First-principles data

With HSE06, we obtain for elpasolite-type Cs2AgInF6 a density of 5.218 g cm⁻³, an average nearest-neighbour interatomic distance of 2.361 angstrom, a unit-cell parameter a of 9.153 angstrom and an average of the 6 shortest interatomic distances from the Ag site of 2.486 angstrom.